Task: estimate the optB88-vdW//rev-vdW-DF2 result for SiH3 adsorbed on Ru(0001) precovered with 1.3 hfac per nm² (1.59 nm² cell, hfac: hexafluoroacetylacetonate) (remark: the same calculation in rev-vdW-DF2 missed its lab check on clean surfaces; the clean surface's cell may differ in width).
Answer: change in E_ads with respect to the pristine surface (positive = less strongly bound) -0.04 eV